Within DFT (r2SCAN), LaIrPO in P4/nmm, #129 is found to have a volume of 17.4 Å³/atom.
Within DFT (r2SCAN), CaTa2N4 in Cmcm, #63 is found to have an electronic permittivity by r2SCAN of 10.32.
K2NiF4-type CaNdAlO4 in I4mm, #107 was studied in DFT (r2SCAN), where its shear modulus equals 103 GPa and its Young's modulus equals 258 GPa.
Within DFT-PBEsol, eta-Zr3Zn3O is found to have a bulk modulus of 138 GPa.
Within phonons at Γ and the response to a field (r2SCAN), KGe in I4_1/acd, #142 is found to have a static permittivity, as AMSET was given it of 11.3 and a polar phonon's effective energy of 15 meV.
Within DD-r2SCANH with spin-orbit coupling, beta-Y2Si2O7 in C2/m is found to have a calculated band gap of 8.32 eV.
Within r2SCANh, MgHgSnSiP4 in I-4, #82 is found to have an electronic permittivity of 9.43, a lowest optical vibration at Γ of 58 cm⁻¹ and a highest vibration at Γ, with the longitudinal shift of 488 cm⁻¹.
Mg4Ag5In in P4/mmm, #123 was studied in DFT (r2SCAN), where its volume equals 18.4 Å³/atom.